{"formula": "Ag2AlF5", "sg": "Immm", "xc": "r²SCAN shifted to the HSE06 gap", "static refractive index n(0)": 1.59, "electronic contribution to the dielectric constant": 2.54, "refractive index at 589 nm": 1.61, "Δn(λ → ∞)": 0.066, "birefringence (λ = 589 nm)": 0.075, "V_d": 48}
{"formula": "rhombohedral RbNa₂PuBr₆", "sg": "R3, No. 146", "xc": "r²SCAN+rVV10 shifted to the HSE06 gap", "static refractive index n(0)": 1.66, "electronic contribution to the dielectric constant": 2.76, "refractive index at 589 nm": 1.68, "Δn(λ → ∞)": 0.004, "birefringence (λ = 589 nm)": 0.005, "V_d": 44}
{"formula": "rhombohedral Cs₃Ag₃Bi₂", "sg": "R-3m, No. 166", "xc": "r²SCAN+rVV10 shifted to the HSE06 gap", "static refractive index n(0)": 2.85, "electronic contribution to the dielectric constant": 8.13, "refractive index at 589 nm": 4.07, "Δn(λ → ∞)": 0.152, "birefringence (λ = 589 nm)": 0.655, "direct absorption onset at α = 1 μm⁻¹ [eV]": 1.89}
{"formula": "KCmTe4", "sg": "P4/nbm", "xc": "r²SCAN+rVV10 shifted to the HSE06 gap", "static refractive index n(0)": 3.13, "electronic contribution to the dielectric constant": 9.81, "refractive index at 589 nm": 3.84, "Δn(λ → ∞)": 0.959, "birefringence (λ = 589 nm)": 1.877, "direct absorption onset at α = 1 μm⁻¹ [eV]": 1.64}
{"formula": "monoclinic barium tellurite", "sg": "P2₁/m, No. 11", "xc": "r²SCAN shifted to the HSE06 gap", "static refractive index n(0)": 1.94, "electronic contribution to the dielectric constant": 3.77, "refractive index at 589 nm": 1.99, "Δn(λ → ∞)": 0.146, "birefringence (λ = 589 nm)": 0.171, "V_d": 24}
{"formula": "orthorhombic BaLaCuTe₃", "sg": "Cmcm, No. 63", "xc": "r²SCAN+rVV10 shifted to the HSE06 gap", "static refractive index n(0)": 2.79, "electronic contribution to the dielectric constant": 7.78, "refractive index at 589 nm": 3.20, "Δn(λ → ∞)": 0.092, "birefringence (λ = 589 nm)": 0.162, "direct absorption onset at α = 1 μm⁻¹ [eV]": 1.92}
{"formula": "triclinic C₁₀H₉Cl₂N₃O₅", "sg": "P-1, No. 2", "xc": "r²SCAN+rVV10 shifted to the HSE06 gap", "static refractive index n(0)": 1.90, "electronic contribution to the dielectric constant": 3.60, "refractive index at 589 nm": 2.04, "Δn(λ → ∞)": 0.572, "birefringence (λ = 589 nm)": 0.857, "direct absorption onset at α = 1 μm⁻¹ [eV]": 2.04}
{"formula": "rhombohedral Cs₃K₂AuAs₂", "sg": "R-3m, No. 166", "xc": "r²SCAN+rVV10 shifted to the HSE06 gap", "static refractive index n(0)": 2.53, "electronic contribution to the dielectric constant": 6.42, "refractive index at 589 nm": 3.15, "Δn(λ → ∞)": 0.387, "birefringence (λ = 589 nm)": 0.748, "direct absorption onset at α = 1 μm⁻¹ [eV]": 1.99}